Task: estimate the r²SCAN result for ordered Sn0.5Ge0.25Si0.25 (space group R3m).
Answer: E_f 0.20 eV per atom

Q: What does SevenNet-l3i5 (machine-learned potential) give for In2NAs (space group P3m1)?
A: The E_f is 0.12 eV per atom.

Q: What does MACE-MPA-0 (machine-learned potential) give for Ag7MnAs4 (space group P-42m)?
A: The E_f is 0.11 eV per atom.

Task: estimate the SevenNet-l3i5 (machine-learned potential) result for MgCdInGa3O8 (space group R3m).
Answer: E_f -1.80 eV per atom

Task: estimate the r²SCAN result for Nb2TaC3 (space group Immm).
Answer: E_f -0.71 eV per atom

Q: What does GGA-PBE give for PdPtMn2 (space group Pmmm) (remark: not the ground state)?
A: The E_f is -0.28 eV per atom.

Q: What does GGA-PBE give for Nb3Ga3N8 (space group Pm)?
A: The E_f is -0.57 eV per atom.

Task: estimate the LAK result for CuPt-ordered GaP0.5As0.5.
Answer: E_f -0.52 eV per atom

Task: estimate the MACE-MPA-0 (machine-learned potential) result for Ta4Cr2N3 (space group C2/m).
Answer: E_f -0.68 eV per atom

Q: What does r²SCAN give for PtTiSi (space group Pnma)?
A: The E_f is -1.07 eV per atom.

Q: What does GGA-PBE give for ordered Ga0.5Al0.5Sb (space group P3m1)?
A: The E_f is -0.17 eV per atom.

Task: estimate the GGA-PBE result for CdNiPr4 (space group F-43m).
Answer: E_f -0.24 eV per atom

Q: What does rVV10 give for MgGe2WO5 (space group P3m1)?
A: The E_f is -1.49 eV per atom.

Q: What does PBE+U give for Gd4IrSn (space group F-43m)?
A: The E_f is -0.58 eV per atom.

Task: estimate the LDA result for KTlCl2 (space group P-3m1).
Answer: E_f -1.55 eV per atom

Task: estimate the LDA result for NiCoPd2Ge2 (space group P-6m2) (remark: doubtful: it includes the strain energy of another functional's geometry).
Answer: E_f -0.31 eV per atom